intermetallic Ti4MnAu3 (P4/mmm, no. 123), in the unit cell of Ti4MnCu3; hybrid DFT (HSE06); average DOS within approximately ±0.2 eV of the Fermi level 0.558 states/eV per atom; electron spin polarization in an energy window around EF 10.76 %; maximum atom-resolved spin moment 0.939 Bohr magnetons
Ni5Sn (Cmmm), +1% biaxial strain in the (001) plane; DFT (r2SCAN); average DOS within approximately ±0.2 eV of the Fermi level 1.385 states/eV per atom; total energy per atom referenced to zero strain 1.361 meV atom⁻¹; average in-plane normal stress (+ tensile, − compressive) 1.753 GPa